| compound | symmetry | functional | V/N [Å^3/atom] |
|---|---|---|---|
| orthorhombic BaCu₂Ge₃O₉·H₂O | Cmcm, No. 63 | r²SCAN+U | 11.6 |